Compound & System & Theory & Remark & Minimum energy thermochemically required for the reaction at 0 K [eV] \\
\hline
gas-phase dissociative ionization e⁻ + Co(CO)2(NO)(NMe3) → Co(CO)(NO)(NMe3) + CO⁺ + 2 e⁻ & - & r2SCAN-D4//ωB97X-D3(BJ) & not checked against measurements & 15.54 \\
gas-phase dissociative electron attachment e⁻ + Mg(NHMe)(NEtMe) → Mg(NEtMe) + NHMe⁻ & - & r2SCAN-D4//ωB97X-D3(BJ) & not checked against measurements & 2.65 \\
gas-phase dissociative ionization e⁻ + Ta(NtBu)Br → TaBr⁺ + NtBu + 2 e⁻ & - & CCSD(T)//ωB97X-D3(BJ) & not checked against measurements; a ground state's spin is unsure & 13.57 \\
the gas-phase dissociative electron attachment e⁻ + YEt2(NH2) → YEt2⁻ (rearranged) + NH2 & - & B2GP-PLYP-D3(BJ)//ωB97X-D3(BJ) & not checked against measurements & 3.45 \\
the gas-phase dissociative ionization e⁻ + Pt(OH)(dmap) → Pt(OH) + dmap⁺ (rearranged) + 2 e⁻ & dmap: 1-dimethylamino-2-propoxo & r2SCAN-D4//ωB97X-D3(BJ) & not checked against measurements & 8.59 \\
gas-phase dissociative ionization e⁻ + AlCl(NMe2)2 → AlCl(NMe2) + NMe2⁺ (rearranged) + 2 e⁻ & - & B2GP-PLYP-D3(BJ)//ωB97X-D3(BJ) & not checked against measurements & 9.62 \\
gas-phase electron-impact dissociative ionization e + Fe(C$_{6}$H$_{6}$)(C$_{4}$H$_{6}$) → Fe(C$_{4}$H$_{6}$)⁺ + C$_{6}$H$_{6}$ + 2e & ligand: butadiene & B2GP-PLYP-D3(BJ)//ωB97X-D3(BJ) & not checked against measurements; the double hybrid and the other functionals disagree; spin-contaminated & 9.78 \\
gas-phase dissociative ionization e⁻ + Ti(MeCp)H3 → TiH3 + MeCp⁺ + 2 e⁻ & - & r2SCAN-D4//ωB97X-D3(BJ) & not checked against measurements; a ground state's spin is unsure & 11.80 \\
gas-phase dissociative ionization e⁻ + Co(EtCp)(OH) → Co(OH)⁺ + EtCp + 2 e⁻ & - & ωB97M-V//ωB97X-D3(BJ) & not checked against measurements & 11.46 \\
gas-phase dissociative ionization e⁻ + Ru(NH2)(hfac)(CO)2 → Ru(NH2)(hfac)(CO) + CO⁺ + 2 e⁻ & hfac: hexafluoroacetylacetonato & ωB97M-V//ωB97X-D3(BJ) & not checked against measurements; a ground state's spin is unsure & 15.53 \\
gas-phase dissociative electron attachment e⁻ + ScCl2(NEt2) → ScCl(NEt2) + Cl⁻ & - & PBE0-D3(BJ)//ωB97X-D3(BJ) & not checked against measurements & 1.73 \\
the gas-phase dissociative ionization e⁻ + TeCl(OtBu) → TeCl⁺ + OtBu + 2 e⁻ & - & CCSD(T)//ωB97X-D3(BJ) & not checked against measurements & 11.27 \\